Simulation summary

Formula & Space group & Case & Method & Remark & Result \\
\hline
InGaZnO4 & P2/m & Se on O's site, with its cations ordered, on the O site with 1 Ga + 3 In neighbours at a mean 2.15 Å, net spin 0 μB at charge +6 and 1 μB at charge +5, in a metastable form at charge +6 & HSE06 hybrid DFT & it has rearranged away from the named sites; the same atoms are lower as another defect; a lower electronic state was found; one charge is never the lowest (negative U); an unsure charge correction; one vibration describes it poorly; from an extrapolated curve; such values missed their lab check & Huang–Rhys S of the final charge state +5 after a vertical transition at the geometry of charge state +6 87 \\
amorphous SiO$_2$ with a surface OH density of 4.1 nm⁻² & - & band of the rock of CH3 bonded to C (the 2nd highest in wavenumber of 3 such; 3 modes per cell) at the reacting site before the step O-H* + O-Hf(NEtMe)3* → (O)2Hf(NEtMe)2* + HNEtMe (earlier: Hf(NEtMe)4 binds at O-H and loses NEtMe as HNEtMe), A$_{cell}$ = 1.5 nm² & rev-vdW-DF2 & such values missed their lab check in r2SCAN+rVV10; one small patch, and a learned potential made the glass & mean harmonic wavenumber weighted by IR intensity 869 cm-1 \\
bare TiN(100) slab & - & reaction MoF6 → MoF5* + F* at a full inhibitor layer of bis(dimethylamino)dimethylsilane (bound by SiMe2(NMe2)2 → SiC4H12N* + C2H6N*; 1.1 per nm²), 1.78 nm² periodic slab, gas held at 10 Pa & transition-state theory on rev-vdW-DF2//r2SCAN+rVV10 & not checked against measurements; from a constrained structure, not a true saddle; its electronic state is in doubt; with estimated vibrations & Arrhenius activation energy referenced to the adsorbed state at 400 °C 0.63 eV; log10 of the forward rate constant from the adsorbed state (s⁻¹) at 400 °C 8.5; lg(k$_{rev}$/s⁻¹), T = 400 °C -2.7; log10 of the reactive sticking coefficient at 400 °C 0.0 \\
O-vacancy defect in an a-Ga-Zn-O film composition of Ga:Zn = 1:2 (atomic) & - & sample #7, 156 atoms & DD-PBE0 + transition-state theory with r2SCAN prefactors & a learned potential made the glass; not checked against measurements; the highest saddle's energy is only estimated; corrected for the glass's own relaxation & E$_a$ from an Arrhenius fit of the defect diffusivity over 100–400 °C, charge state +2 1.55 eV; base-10 logarithm of the diffusivity prefactor D$_0$ in cm²/s in the +2 charge state, 100–400 °C -0.3 \\
CH$_2$N/Mo(321) & - & - & rev-vdW-DF2 & - & shortest C–Mo bond length between adsorbate and surface 2.32 Å; shortest N–Mo bond length between adsorbate and surface 2.08 Å; longest C-H bond length in the adsorbate 1.13 Å; intramolecular C–N bond length of the adsorbed species 1.43 Å \\
ZnO (P63mc) with Mo on 2.78% of the Zn sites (1.2×10²¹ cm⁻³) & - & periodic array of neutral dopants, at the undoped r2SCAN lattice, site symmetry 3m, no spin-orbit coupling & TASK on r2SCAN geometries & not checked against measurements; dopant states pin the Fermi level, so the carrier count is an estimate & mean energy of the lowest minority-spin Mo d level in the conduction band (above the valence band edge) 4.20 eV; bottom of the lowest minority-spin Mo d level in the conduction band (above the valence band edge) 4.13 eV; top of the lowest minority-spin Mo d level in the conduction band (above the valence band edge) 4.44 eV; filling of the lowest minority-spin Mo d level in the conduction band 0.0 %; share on Mo of the lowest minority-spin Mo d level in the conduction band 75 % \\
F/a-Al$_2$O$_3$ at 7.2 F atoms nm⁻² & - & C atom (bonded to 3 H and In; one of 2 alike) of intact adsorbed InMe3, coverage = 0.90/nm2 & HSE06 ΔSCF on r2SCAN+rVV10 geometries & not checked against measurements; one small patch, and a learned potential made the glass; the surface is metastable, as it has a lower form; at best metastable, as a reacted form is lower; a bond of the surface opens & C 1s BE shift relative to C coordinated to 3 H and one In in trimethylindium (TMI) vapor 1.35 eV \\
Si-H scission by HF$_2$⁻ (aq., Si(OSiH$_3$)$_3$-H cluster for native Si oxide) & - & explicit solvation by 3 further H2O, 1 mol dm⁻³ etchant, by an associative mechanism & r2SCAN-D4/SMD//B3LYP-D4 & this method missed its lab check; the change with temperature is unreliable & log10 of the per-bond transition state theory rate in s⁻¹ at 80 °C in 1 M etchant -0.5 \\
perovskite BaTiO3 with 1 Ca for Ba in 8 formula units & - & stress-free, space group Cm, pseudocubic axes a ≤ b ≤ c & DFT-LDA & the same calculation in r2SCAN+rVV10 missed its lab check; functionals give different space groups; the cell is polar, so this may be a frozen ferroelectric's response & soft-mode frequency ω$_s$ in the a direction 64 cm-1; soft-mode frequency (E ∥ b) 64 cm-1; soft-mode frequency ω$_s$ in the c direction 70 cm-1; relative weight of the soft mode in the phonon part of the permittivity (E ∥ a) 0.47; soft-mode fraction of the ionic dielectric constant along b 0.47; soft-mode share of the c-axis lattice permittivity 0.23 \\
amorphous HfO$_2$ film with TiN(001) top and bottom electrodes and 5.2 × 10¹⁴ cm⁻² of extra oxygen & - & Hf atom (bonded to 6 O at 1.98 to 2.21 Å; 2.1 Å from the defect's centre; 5.4 Å into the amorphous HfO2 from the electrode's outer plane) at an O vacancy (4.2 Å into the amorphous HfO2 from the electrode's outer plane) in a stack & PBEsol ΔSCF on r2SCAN geometries & atoms' shifts narrowly missed their lab check; one small model of the interface; the stack has a lower, rebuilt form; includes a wider rearrangement of the stack; the frozen core made Hf's shifts 21% too large in test molecules & Hf 4f BE shift vs. the same atom without the defect 0.32 eV; initial-state Hf 4f binding energy shift relative to the same atom in the defect-free structure 0.33 eV; core-hole screening contribution to the Hf 4f shift with respect to the same atom in the absence of the defect -0.01 eV \\
peroxide O-O dimer (self-trapped holes, defect charge +2) in amorphous In-Ga-O (1:1 In:Ga) & - & localized within a few Å of an O site at the valence band maximum, originally coordinated by one Ga (1.85 Å) and two In (2.06, 2.16 Å), Fermi level at the CBM, referenced to the defect-free film & HISS & a learned potential made the glass; not checked against measurements, and a related check on crystals missed; one site in one model & energy required to form the defect in charge state +2 4.26 eV \\
the gas-phase dissociative electron attachment e⁻ + ZrCl(NH2) → ZrCl + NH2⁻ & - & - & B2GP-PLYP-D3(BJ)//ωB97X-D3(BJ) & not checked against measurements; a ground state's spin is unsure & thermochemical threshold E$_{th}$(0 K) 3.89 eV \\
gaseous Ni(acac)2 & - & acac: acetylacetonate & ωB97M(2)//PBE0-D3(BJ) & a ground state's spin is unsure & energy of the triplet relative to the broken-symmetry singlet 45.1 kJ/mol \\
Si(001)-2x1:H & - & reaction GeCl4(g) + H* → GeCl3* + HCl(g) (exchange with a surface group; the two bonds swap partners) at a surface Si atom, lateral cell area of 2.36 nm² & r2SCAN+rVV10 & not checked against measurements & adsorption energy before reaction (negative if bound) -0.32 eV; energy of reaction between isolated reactants and isolated products -0.25 eV; E(adsorbed products) − E(separated reactants), before desorption -0.42 eV; desorption energy of the volatile product 0.17 eV \\
gaseous Os(OH)⁻ & - & quintet, anion of: hydroxoosmium & PBE0-D3(BJ)//ωB97X-D3(BJ) & - & E$_{el}$(S = 1) − E$_{el}$(S = 2) 0.39 eV \\
Si2N2O & Cmc21 & vacancy of O next to a vacancy of O, charge +1, spin 1/2, about Cs symmetry, nucleus: Si with 1 O at 1.63 Å and 3 N at 1.71 to 1.76 Å, 2.94 Å from the atom with the most spin, mean of 2 alike & r2SCAN on HSE06 geometries & this charge is never the stable one; the isotropic part lacks core polarization & isotropic part of the ²⁹Si hyperfine tensor -4.89 MHz; ²⁹Si dipolar hyperfine coupling T (A∥ = a$_{iso}$ + 2T) -0.63 MHz \\
wurtzite Al$_{0.75}$Sc$_{0.25}$N doped with 4.17% B on the cation sites & - & 0 GPa, Al$_{34}$Sc$_{12}$B$_2$N$_{48}$ quasirandom supercell, single configuration, one polar domain & r2SCAN meta-GGA & not checked against measurements & piezoelectric constant e$_{33}$ 2.13 C m⁻²; piezoelectric constant e$_{31}$ -0.61 C m⁻²; piezoelectric constant e$_{15}$ -0.18 C m⁻²; e31,f piezoelectric coefficient of a substrate-clamped film -1.71 C m⁻² \\
adsorbed Cu cluster of size n = 6 on W(110) & - & lowest-energy isomer identified, without surface reaction & r2SCAN+rVV10 & this method missed its lab check & energy gain per atom on clustering of isolated adatoms (positive if clustering is favorable) 0.27 eV; detachment energy of one atom to an isolated adatom 0.42 eV; ΔE per atom relative to bulk metal -0.06 eV; cluster binding energy per atom with respect to atoms in vacuum (> 0 if bound) 4.19 eV; ΔE of fission into supported clusters of size 4 and 2 0.50 eV; ΔE of fission into supported clusters of size 3 and 3 0.62 eV \\
As substituting for S in free-standing monolayer GaS & - & - & r2SCAN+rVV10 & such values missed their lab check & (1+/0) level relative to the valence band maximum -0.09 eV; (1+/0) level's depth below the conduction band minimum 2.90 eV; absolute (+1/0) transition level (vacuum level = 0) -6.58 eV; (0/1-) level relative to the valence band maximum 1.06 eV; (0/1-) level's depth below the conduction band minimum 1.74 eV; absolute (0/-1) transition level (vacuum level = 0) -5.43 eV \\
RuAl & Pm-3m & in uniaxial strain normal to (110), lateral lattice held & r2SCAN meta-GGA & run without spin, though a magnetic state lies lower at the highest stress; past the first instability in r2SCAN & smallest aluminum–aluminum separation at maximum stress between atoms that were neighbours at zero strain 2.98 Å; maximum Al-Al distance at maximum stress among pairs that are neighbors at zero strain 3.36 Å \\
monoclinic hafnium oxide & P2$_1$/c & Mg–H complex (Mg$_{Hf}$–H$_{i}$), charge -1, C1 symmetry, atom: the defect's H, with 1 O, 1 Mg and 1 Hf as neighbours & r2SCAN meta-GGA & - & largest wavenumber from the one-atom partial Hessian (rest of the lattice frozen) 3074 cm-1; second-highest vibrational wavenumber from the single-atom partial Hessian (all other atoms frozen) 1158 cm-1; lowest vibrational wavenumber from the single-atom partial Hessian (all other atoms frozen) 753 cm-1 \\
V_O near the a-SiO$_2$/a-InGaZnO$_4$ interface & - & 6.3 Å into the amorphous InGaZnO4 from interface 2, total charge +2, reaction: H in the O vacancy + H on a nearby anion → the vacancy + H2 & r2SCAN + transition-state theory with a kT/h prefactor & one path at one site in one model; the reactants have a lower arrangement; not checked against measurements & order of magnitude, log10(k/s⁻¹), of the forward rate with zero-point vibrational energy correction at 125 °C 5.9; order of magnitude, log10(k/s⁻¹), of the forward rate with zero-point vibrational energy correction at 400 °C 9.0 \\
tetragonal (P42/nmc) Hf0.5Zr0.5O2 with Ga on 12.5% of the cation sites and compensating vacancies on 3.12% of the O sites & - & stress-free, one quasi-random Hf14Zr14Ga4O62 cell & DFT-LDA & not checked against measurements; the tetragonal cell is distorted, and is tetragonal only on average & calculated band gap (counting any defect levels) 3.69 eV \\
tetragonal tungsten disilicide & I4/mmm & freestanding NW (wire axis ∥ [100], D = 1.06 nm), 21-atom W$_7$Si$_{14}$ repeat unit & r2SCAN meta-GGA & - & broken-bond fraction of the ideal bulk-truncated structure (bulk bonds ≤ 3.13 Å) 25 %; proportion of under-coordinated atoms in the unrelaxed, as-cut geometry 62 % \\